{"formula": "V₂Si₂O₇", "sg": "C2/c, No. 15", "xc": "r2SCAN", "cohesive energy Ec [eV per atom]": 6.29}